- SrBiO2Br (#63): HSE06+D3 enthalpy of formation -2.1 eV per atom
- Cu2GaO2(BO3) ludwigite: r²SCAN+U enthalpy of formation -1.7 eV per atom
- CoAl3O6 (#146): DFT (r2SCAN) enthalpy of formation -2.8 eV per atom
- La2Ni2Rh (#71): DFT (r2SCAN) enthalpy of formation -0.4 eV per atom
- Bi4Te2Se (#166): r²SCAN+D4 enthalpy of formation -0.2 eV per atom
- BaPt2SnBi (P21/m): DFT (r2SCAN) enthalpy of formation -0.8 eV per atom
- AgRhS2 (#160): r²SCAN+rVV10 enthalpy of formation -0.4 eV per atom
- Hf2InN (#194): DFT (r2SCAN) enthalpy of formation -1.1 eV per atom
- ZnSe (#186): DFT (r2SCAN) enthalpy of formation -0.8 eV per atom [observed: ZnSe (F-43m): formation enthalpy -163 kJ/mol (298 K)]
- MgNi2O4 (#141): r²SCAN+U enthalpy of formation -1.6 eV per atom
- Ba7LaRh3 (#8): vdW-DF-cx enthalpy of formation -0.2 eV per atom
- Mn3Nb6O11 (#164): DFT (r2SCAN) enthalpy of formation -2.4 eV per atom
- TlICl4 (#70): DFT (r2SCAN) enthalpy of formation -0.6 eV per atom
- Li2BaMg10 (#69): DFT (r2SCAN) enthalpy of formation 0.0 eV per atom
- Cu2Ga2Te3Se (#5): DFT (r2SCAN) enthalpy of formation -0.4 eV per atom
- BiInTeO6 (#163): DFT (r2SCAN) enthalpy of formation -1.4 eV per atom